Task: estimate the r2SCAN result for Ge2Ta2Ti(100) surface (P4/mbm, tetragonal) (10.1 Å slab).
Answer: mean nearest-neighbour distance 2.607 Å, distance between the top and bottom atomic planes of the slab 8.828 Å and shortest nearest-neighbor distance 2.578 Å

Q: What does r2SCAN give for the (110) surface of La3Zn2Al (P4/mmm) (7.8 Å film)?
A: The mean nearest-neighbour distance is 3.177 Å, the distance between the top and bottom atomic planes of the slab is 5.141 Å and the shortest nearest-neighbor distance is 3.133 Å.

Q: What does r2SCAN give for PtY5Zn4(110) surface (P4/mmm, tetragonal) (10.0 Å slab)?
A: The mean nearest-neighbour distance is 2.958 Å, the distance between the top and bottom atomic planes of the slab is 7.562 Å and the shortest nearest-neighbor distance is 2.836 Å.

Q: What does r2SCAN give for AgTiZr(101) surface (P4/nmm, tetragonal) (9.7 Å slab)?
A: The mean nearest-neighbour distance is 2.820 Å, the distance between the top and bottom atomic planes of the slab is 8.679 Å and the shortest nearest-neighbor distance is 2.698 Å.

Task: estimate the r2SCAN result for the (100) surface of AgIn2PSe2 (I-4m2) (4.2 Å film).
Answer: mean nearest-neighbour distance 2.509 Å, distance between the top and bottom atomic planes of the slab 4.120 Å and shortest nearest-neighbor distance 2.452 Å

Task: estimate the PBEsol result for a (10-10)-oriented film of Ca2In6Mg (ca. 11 Å thick, in the ordered crystal's own setting, outermost In sites occupied by Tl).
Answer: mean nearest-neighbour distance 3.022 Å, geometric thickness (center to center of the outermost atoms) 9.816 Å and dNN between a substituted site and the rest of the film 2.963 Å

Q: What does r2SCAN give for CrV5W2(100) surface (I4/mmm, tetragonal) (10.6 Å slab)?
A: The mean nearest-neighbour distance is 2.523 Å, the distance between the top and bottom atomic planes of the slab is 8.477 Å and the shortest nearest-neighbor distance is 2.396 Å.

Task: estimate the r2SCAN result for the (001) surface of MgIn8 (I4/mmm) (9.8 Å film).
Answer: mean nearest-neighbour distance 3.170 Å, distance between the top and bottom atomic planes of the slab 7.475 Å and shortest nearest-neighbor distance 3.161 Å

Task: estimate the r2SCAN result for Au2MgSn(110) surface (Fm-3m, cubic) (7.1 Å slab).
Answer: mean nearest-neighbour distance 2.866 Å, distance between the top and bottom atomic planes of the slab 5.365 Å and shortest nearest-neighbor distance 2.805 Å

Q: What does PBEsol give for a (100) film of ScZr2Co (about 9 Å thick (on the ordered crystal's own axes), with Fe for the outermost Co)?
A: The mean nearest-neighbour distance is 2.470 Å, the geometric thickness (center to center of the outermost atoms) is 8.115 Å and the dNN between a substituted site and the rest of the film is 2.459 Å.

Q: What does HSE06 give for the (110) surface of LaInOSe2 (Aem2) (10.6 Å film)?
A: The mean nearest-neighbour distance is 2.427 Å, the distance between the top and bottom atomic planes of the slab is 11.05 Å and the shortest nearest-neighbor distance is 2.164 Å.

Task: estimate the PBEsol result for the (10-11) surface of Mn3Sb2 (R-3m) (13.4 Å film) (remark: doubtful).
Answer: mean nearest-neighbour distance 2.539 Å, distance between the top and bottom atomic planes of the slab 12.60 Å and shortest nearest-neighbor distance 2.425 Å